Calculations on MoWO4F4 (C2/m, #12) with PET-OMAD-S (machine-learned potential) (remark: doubtful: it includes the strain energy of another functional's geometry) yield a mixing energy relative to WO2F2 and MoO2F2 in the Cmcm structure of 5.265 meV/atom.